Computed values

inward diffusion of B on N-terminated ε-TaN (10-11), 1.2 B nm⁻², initial state: lowest-energy site ≤ 2.15 Å deep, final state: lowest-energy site 2.15–4.3 Å deep
functional: r²SCAN+rVV10 on rescaled rev-vdW-DF2 geometries
remark: not checked against measurements; metastable, as a structure with a displaced host atom lies over 1 eV lower; the saddle leads to a state with a displaced host atom; not the effective barrier, as the route passes a lower minimum that would trap the atom
saddle-point energy relative to the initial site, ZPE not included: 3.17 eV

outward chlorine transport at the MoSi2(112) surface (tetragonal phase, Si termination), 1.2 Cl nm⁻², initial state: lowest-energy site 2.15–4.3 Å deep, final state: lowest-energy site ≤ 2.15 Å deep
functional: rev-vdW-DF2
remark: not checked against measurements; metastable, as a structure with a displaced host atom lies over 1 eV lower; the saddle leads to a state with a displaced host atom; not the effective barrier, as the route passes a lower minimum that would trap the atom
saddle-point energy relative to the initial site, ZPE not included: 0.31 eV

B out-diffusion at the stepped Ru(10-15) surface, 1.0 B nm⁻², initial state: lowest-energy site 2.15–4.3 Å deep, final state: lowest-energy site ≤ 2.15 Å deep
functional: rev-vdW-DF2
remark: not checked against measurements; not the effective barrier, as the route passes a lower minimum that would trap the atom
saddle-point energy relative to the initial site, ZPE not included: 1.57 eV

diffusion of subsurface P toward the Ni/Si-terminated NiSi(111) surface, b < a < c setting, 1.3 P/nm², from the most stable site 2.15–4.3 Å deep to the most stable site within 2.15 Å of the surface
functional: r²SCAN+rVV10 on rescaled rev-vdW-DF2 geometries
remark: not checked against measurements; metastable, as a structure with a displaced host atom lies over 1 eV lower; the saddle leads to a state with a displaced host atom; not the effective barrier, as the route passes a lower minimum that would trap the atom
saddle-point energy relative to the initial site, ZPE not included: 0.01 eV

outward diffusion of O at the Pt(111) surface, the most weakly bound atom of an adsorbed layer of 14.8 O atoms/nm² (7 per cell), with the others left on the surface, from its most stable site up to 2.15 Å deep to that on the surface
functional: BEEF-vdW on rescaled rev-vdW-DF2 geometries
remark: not checked against measurements; a host atom moved far off its site; metastable, as a structure with a displaced host atom lies lower; the saddle leads to a state with a displaced host atom; not the effective barrier, as the route passes a lower minimum that would trap the atom
saddle-point energy relative to the initial site, ZPE not included: 1.22 eV

oxygen diffusion from below toward the Pd(111) surface, 1.7 O nm⁻², initial state: lowest-energy site 2.15–4.3 Å deep, final state: lowest-energy site ≤ 2.15 Å deep
functional: r²SCAN+rVV10 on rescaled rev-vdW-DF2 geometries
remark: not checked against measurements; not the effective barrier, as the route passes a lower minimum that would trap the atom
saddle-point energy relative to the initial site, ZPE not included: 1.06 eV

outward diffusion of B at the Si-terminated NiSi2(111) surface, 2.0 B atoms/nm², from its most stable site 2.58 to 5.16 Å deep to that up to 2.58 Å deep
functional: RPBE on rescaled rev-vdW-DF2 geometries
remark: not checked against measurements; the saddle leads to a state with a displaced host atom; not the effective barrier, as the route passes a lower minimum that would trap the atom
saddle-point energy relative to the initial site, ZPE not included: 0.13 eV

migration of the H atom deeper into Mo3Si at its Si-terminated (110) surface, 1.5 H nm⁻², initial state: lowest-energy site ≤ 2.15 Å deep, final state: lowest-energy site 2.15–4.3 Å deep
functional: BEEF-vdW on rescaled rev-vdW-DF2 geometries
remark: not checked against measurements; not the effective barrier, as the route passes a lower minimum that would trap the atom
saddle-point energy relative to the initial site, ZPE not included: 0.61 eV

inward diffusion of F at the Si-terminated C49-TiSi2(021) surface, axes a < c < b, the most weakly bound atom of an adsorbed layer of 9.8 F atoms/nm² (8 per cell), with the others left on the surface, from its most stable site up to 2.37 Å deep to that 2.37 to 4.73 Å deep
functional: r²SCAN+rVV10 on rescaled rev-vdW-DF2 geometries
remark: not checked against measurements; the real surface would probably be partly covered by its own adatoms; a host atom moved far off its site; metastable, as a structure with a displaced host atom lies lower; the saddle leads to a state with a displaced host atom; not the effective barrier, as the route passes a lower minimum that would trap the atom
saddle-point energy relative to the initial site, ZPE not included: 0.25 eV

outward diffusion of P at the Al-terminated γ-TiAl(110) surface, indices of the four-atom cell, 1.5 P atoms/nm², from its most stable site up to 2.15 Å deep to that on the surface
functional: rev-vdW-DF2
remark: not checked against measurements; the saddle leads to a state with a displaced host atom; not the effective barrier, as the route passes a lower minimum that would trap the atom
saddle-point energy relative to the initial site, ZPE not included: 0.34 eV

outward diffusion of N at the Si-terminated tetragonal WSi2(112) surface, 1.2 N atoms/nm², from its most stable site 2.15 to 4.3 Å deep to that up to 2.15 Å deep
functional: r²SCAN+rVV10 on rescaled rev-vdW-DF2 geometries
remark: not checked against measurements; not the effective barrier, as the route passes a lower minimum that would trap the atom
saddle-point energy relative to the initial site, ZPE not included: 0.43 eV

diffusion of subsurface O toward the Si/Ti-terminated TiSi(210) surface, axes b < c < a, the most weakly bound atom of an adsorbed layer of 5.1 O atoms/nm² (5 per cell), with the others left on the surface, from its most stable site 2.15 to 4.3 Å deep to that up to 2.15 Å deep
functional: RPBE on rescaled rev-vdW-DF2 geometries
remark: not checked against measurements; not the effective barrier, as the route passes a lower minimum that would trap the atom
saddle-point energy relative to the initial site, ZPE not included: 0.61 eV

diffusion of subsurface O toward the Al/Ni-terminated NiAl(110) surface, 5.7 O/nm² adlayer (4/cell), weakest-bound atom, 2.15–4.3 Å deep → subsurface ≤ 2.15 Å deep, most stable site of each range, rest on the surface
functional: rev-vdW-DF2
remark: not checked against measurements; not the effective barrier, as the route passes a lower minimum that would trap the atom
saddle-point energy relative to the initial site, ZPE not included: 0.25 eV

inward diffusion of B at the Al-terminated RuAl(100) surface, 1.4 B atoms/nm², from its most stable site up to 2.15 Å deep to that 2.15 to 4.3 Å deep
functional: rev-vdW-DF2
remark: not checked against measurements; metastable, as a structure with a displaced host atom lies lower; a lower minimum on the outer side makes the barrier from there higher; not the effective barrier, as the route passes a lower minimum that would trap the atom
saddle-point energy relative to the initial site, ZPE not included: 0.62 eV

diffusion of subsurface O toward the Al/Co-terminated CoAl(110) surface, 10.3 O/nm² adlayer (7/cell), weakest-bound atom, 2.15–4.3 Å deep → subsurface ≤ 2.15 Å deep, most stable site of each range, rest on the surface
functional: BEEF-vdW on rescaled rev-vdW-DF2 geometries
remark: not checked against measurements; magnetic, but relaxed without spin; not the effective barrier, as the route passes a lower minimum that would trap the atom
saddle-point energy relative to the initial site, ZPE not included: 0.13 eV

bulkward diffusion of O at δ-Ni2Si(100) (Ni termination), cell convention b < a < c, O, 1.9 nm⁻², most stable site with depth d ≤ 2.15 Å → most stable site with 2.15 Å ≤ d ≤ 4.3 Å
functional: rev-vdW-DF2
remark: not checked against measurements; a whole plane shifted sideways, so it may depend on the slab's size; a lower route may have been missed; not the effective barrier, as the route passes a lower minimum that would trap the atom
saddle-point energy relative to the initial site, ZPE not included: 1.46 eV